Computed values

C9H13NO4 (P21) by hybrid DFT (HSE06) -> calculated band-gap energy 5.5 eV
K2UPuS6 (P21/c) by r2SCAN+rVV10 -> saturation magnetisation μ_0M_s 0.18 T
B6Nb2Ti2V (Cmmm) by DFT (r2SCAN) -> Drude plasma energy ħΩ_p 3.40 eV, root-mean-square Fermi velocity 4.68 ×10⁵ m/s, ρ_0λ product 21.2 ×10⁻¹⁶ Ω m², lowest free-carrier plasma energy 2.47 eV, maximum Drude plasma frequency 4.07 eV, ρλ along the most favorable axis 15.4 ×10⁻¹⁶ Ω m²
Br7K3Mg2 (Cmmm) by r2SCAN+rVV10 -> effective mass of electrons along the crystallographic a axis 0.33 mₑ, electron mass parallel to the c-axis 0.33 mₑ, b-axis electron effective mass 0.67 mₑ
LiAg2PS4 (I-42m) by DFT (r2SCAN) -> electron effective mass 0.40 mₑ
Co2AuSi4 (R-3m) by DFT (r2SCAN) -> ε_2 at 0.5 eV excluding the intraband (Drude) term 37, ε_2 at 0.75 eV excluding the intraband (Drude) term 20, ε_2 at 1 eV excluding the intraband (Drude) term 13, ε_2 at 1.25 eV excluding the intraband (Drude) term 12, ε_2 at 1.5 eV excluding the intraband (Drude) term 14, ε_2 at 2 eV excluding the intraband (Drude) term 11
Ba2PdGa5 (Cmcm) by DFT (r2SCAN) -> formation energy from the elements -0.5 eV atom⁻¹
Ba4LiN7W2 (P2/c) by DFT (r2SCAN) -> b-axis electron effective mass 0.75 mₑ, electron mass parallel to the c-axis 1.1 mₑ, electron effective mass m* parallel to the reciprocal axis a* 31 mₑ
BaCs2O12Pu3 (P-1) by DFT (r2SCAN) -> volume per atom 18 Å^3/atom
Cs2NdInCl6 (P21/c) by r2SCAN+rVV10 (remark: 4f levels left out) -> formation energy relative to the convex hull 54 meV atom⁻¹, crystal density 3.45 g/cm3
Ir4NiSc5 (P4/mmm) by DFT (r2SCAN) -> average Bader charge of Sc 1.61 e, average Bader charge of Ni -1.31 e, average Bader charge of Ir -1.68 e
K5Se3 (I4/m) by hybrid DFT (HSE06) -> calculated minimum direct band gap 1.69 eV, calculated band gap including spin-orbit coupling 1.55 eV
Ba2O6SrW (R-3) by DFT (r2SCAN) -> conduction-band effective mass parallel to the ab plane 0.91 mₑ, electron mass parallel to the c-axis 0.87 mₑ
Pu4MoO10 (R-3m) by DFT (r2SCAN) -> formation energy from the elements -3.2 eV atom⁻¹
BiCrSe2 (R-3m) by r2SCAN+rVV10 -> 450 nm reflectance 42 %, 550 nm reflectance 44 %, 633 nm reflectance 42 %, 650 nm reflectance 42 %
CNb2 (Pbcn) by DFT (r2SCAN) -> Re ε_r at 633 nm wavelength 4.1, ε_2 at 633 nm 21
AlLaZn2 (Amm2) by DFT (r2SCAN) -> ε_2 at 0.5 eV excluding the intraband (Drude) term 53, ε_2 at 0.75 eV excluding the intraband (Drude) term 55, ε_2 at 1 eV excluding the intraband (Drude) term 49, ε_2 at 1.25 eV excluding the intraband (Drude) term 37, ε_2 at 1.5 eV excluding the intraband (Drude) term 36, ε_2 at 2 eV excluding the intraband (Drude) term 34
Pd5Pt7 (C2/m) by DFT (r2SCAN) -> average Bader charge of Pd 0.12 e, average Bader charge of Pt -0.09 e
GeLa2NiO6 (P21/c) by r2SCAN+U -> average Bader charge of La 2.16 e, average Bader charge of Ni 1.33 e, average Bader charge of Ge 2.51 e, average Bader charge of O -1.36 e
CoNb2Si2 (C2/m) by DFT (r2SCAN) -> stiffness coefficient c46 1.5 GPa
Ca2NiAl4Sn2 (I4/mmm) by DFT (r2SCAN) -> d_NN(Ni–Al) 2.51 Å, d_NN(Al–Sn) 2.87 Å, d_NN(Ca–Sn) 3.09 Å
Br3ISc (P-1) by r2SCAN+rVV10 -> mean Sc Bader volume 10.2 Å³, mean I Bader volume 50.5 Å³, mean Br Bader volume 37.0 Å³
IrNb6Ru (Pm-3) by DFT (r2SCAN) -> mean Nb Bader volume 15.1 Å³, mean Ru Bader volume 21.6 Å³, mean Ir Bader volume 23.8 Å³
B2HfNi5 (Immm) by DFT (r2SCAN) -> N_5d(E_F) of Hf in states/(eV·Hf atom) 0.37, N_3d(E_F) of Ni in states/(eV·Ni atom) 0.41, N_2p(E_F) of B in states/(eV·B atom) 0.18
GeHf2Sb (P63/mmc) by DFT (r2SCAN) -> bulk resistivity times mean free path along the axis where the product is largest 53.8 ×10⁻¹⁶ Ω m²
LiAg2CaBr6 (P-1) by r2SCAN+rVV10 shifted to the HSE06 gap -> calculated energy difference ΔE (absorption onset minus band gap) 0.12 eV, energy at which direct absorption first reaches 10 per micrometre 0.49 eV, direct optical absorption coefficient α at λ = 589 nm 22 per μm, photovoltaic efficiency limit of a 0.5 μm film from direct optical transitions 7.5 %
ZnVMoO4 (C2/c) by r2SCAN+U -> rigidity modulus 57.1 GPa, modulus of elasticity in tension 155 GPa, ν 0.36, crystal density 5.79 g/cm3, bulk modulus B 178 GPa, universal elastic anisotropy (A_U) 0.16
Hf2Se3 (C2/c) by DFT (r2SCAN) -> N(E_F) including spin-orbit coupling 0.40 per eV per atom
AgGaO2 (R3m) by DFT (r2SCAN) -> ab-plane hole mass 2.4 mₑ, m_h* (∥ c) 1.1 mₑ
Y3ZrSb4 (Cmmm) by r2SCAN+rVV10 -> bare conduction-electron plasma energy E_p 3.49 eV, unscreened plasma energy (minimum over polarisation directions) 3.37 eV, lowest plasmon energy 15.45 eV, solar absorptance α_s (opaque) 59 %, daylight transmittance of a 10 nm film 31 %, energy width ΔE of the hyperbolic window 0.00 eV
Sr6Zn2Al (Immm) by DFT (r2SCAN) -> total magnetic moment per atom 0.0 μ_B/atom
GeNi2Rh (P4/mmm) by DFT (r2SCAN) -> nickel electric field gradient (V_zz) 2.18 ×10²¹ V/m², asymmetry parameter η of the Ni EFG tensor 0.98, magnitude of C_Q(Ni) 8.53 MHz, highest Ni NQR frequency 4.90 MHz, rhodium electric field gradient (V_zz) -9.09 ×10²¹ V/m², asymmetry parameter η of the Rh EFG tensor 0.00